First-principles data

r2SCAN+rVV10 gives a surface Mo atom (bonded to H and 10 Mo, and to Si of the adsorbate; 0.1 Å above the adsorbate-free surface's top heavy atom; one of 2 alike) beside reacted SiH2I2 (split into Si (on Mo), 2 × H (on Mo) and 2 × I (on Mo)) on Mo(110) (clean surface) (coverage 0.89 × 10¹⁴ cm⁻²) (remark: other products may be lower) a bond length Mo-H of 2.01 Å, a shortest bond length Mo-Mo of 2.68 Å, a longest bond length Mo-Mo of 3.29 Å and a bond length Mo-Si (to the adsorbate) of 2.43 Å.